When the Cu-Ti pair (Cu on Al's site and Ti on Al's site) in Al in Fm-3m (108-site supercell) is calculated with PBEsol on rescaled r²SCAN geometries (remark: the same calculation in r2SCAN missed its lab check on indium's pairs in Cu and Ag; takes r2SCAN's k-mesh correction, which is too large for this functional; may not be converged with the k-mesh), the binding energy (of the most stable configuration found, positive if they attract) is 0.068 eV.

When a single Zr atom on free-standing graphene with a V4 pore formed by removing a C atom together with its three nearest neighbours, 6 rim atoms each capped by one H is calculated with HSE06+rVV10 on r²SCAN+rVV10 geometries (remark: the same calculation in r2SCAN+rVV10 missed its lab check), the binding energy (at its deepest site, against the free atom, positive if bound) is 3.81 eV, the energy relative to the free atom (at the transition state for passing through) is -3.55 eV, the energy relative to an adatom on the pristine sheet (at its deepest site) is -1.80 eV and the energy relative to an adatom on the pristine sheet (at the transition state for passing through) is -1.54 eV.

When a single Sn atom on free-standing graphene with a V4 pore formed by removing a C atom together with its three nearest neighbours, 6 rim atoms each capped by one H is calculated with HSE06+rVV10 on r²SCAN+rVV10 geometries (remark: the same calculation in r2SCAN+rVV10 missed its lab check), the binding energy (at its deepest site, against the free atom, positive if bound) is 1.70 eV, the energy relative to the free atom (at the transition state for passing through) is -0.17 eV, the energy relative to an adatom on the pristine sheet (at its deepest site) is -1.24 eV and the energy relative to an adatom on the pristine sheet (at the transition state for passing through) is 0.29 eV.

We ran PBEsol on rescaled r²SCAN geometries on the Al-O pair (Al on Cu's site and interstitial O) in copper (Cu) in No. 225 (108-site supercell, 1.73 Å apart, sharing no host neighbours, O beside 3 Cu) (remark: not checked against measurements) and found that its binding energy (positive if they attract) is 0.426 eV.

When 1T-PtSe₂ monolayer, free-standing, with adjacent upper-face and lower-face Se vacancies at minimum separation and one Al atom is calculated with r²SCAN+rVV10 (remark: this method missed its lab check), the binding energy (at its deepest site, against the free atom, positive if bound) is 5.19 eV, the energy relative to the free atom (at the transition state for passing through) is -4.31 eV, the energy relative to bulk Al (at its deepest site) is -1.45 eV, the energy relative to bulk Al (at the transition state for passing through) is -0.58 eV, the energy relative to an adatom on the pristine sheet (at its deepest site) is -3.26 eV and the energy relative to an adatom on the pristine sheet (at the transition state for passing through) is -2.38 eV.

When Na (single atom) / free-standing pristine 1L 1T-PtSe₂ is calculated with r²SCAN+rVV10 (remark: this method missed its lab check), the binding energy (at its deepest site, against the free atom, positive if bound) is 1.71 eV, the energy relative to the free atom (at the transition state for passing through) is 2.43 eV, the energy relative to bulk Na (at its deepest site) is -0.58 eV and the energy relative to bulk Na (at the transition state for passing through) is 3.56 eV.

We ran HSE06+rVV10 on r²SCAN+rVV10 geometries on one vanadium atom on free-standing monolayer 1H-WS₂ with a vacancy of one tungsten and all its six sulfur neighbours (remark: the same calculation in r2SCAN+rVV10 missed its lab check; the empty opening is metastable) and found that its binding energy (at its deepest site, against the free atom, positive if bound) is 6.46 eV and its energy relative to an adatom on the pristine sheet (at its deepest site) is -4.94 eV.

When one cobalt atom on a free-standing graphene sheet with a double-vacancy defect is calculated with r²SCAN+rVV10 (remark: this method missed its lab check), the binding energy (at its deepest site, against the free atom, positive if bound) is 6.09 eV, the energy relative to the free atom (at the transition state for passing through) is -6.05 eV, the energy relative to bulk Co (at its deepest site) is -1.19 eV, the energy relative to bulk Co (at the transition state for passing through) is -1.16 eV, the energy relative to an adatom on the pristine sheet (at its deepest site) is -5.26 eV and the energy relative to an adatom on the pristine sheet (at the transition state for passing through) is -5.23 eV.